Calculated properties

RuCo2GeSi2 (space group P4mm) / PET-OMat-S (machine-learned potential) / E_f: -0.33 eV per atom
Ti2Zr2HfN5 (space group Immm) / OFR2 (remark: doubtful: it includes the strain energy of another functional's geometry) / E_f: -1.94 eV per atom
Zr2HfS5Te (space group P1) / rev-vdW-DF2 / E_f: -1.56 eV per atom
Al4Ni3Ti (space group I4/mmm) / DFT-PBEsol / E_f: -0.52 eV per atom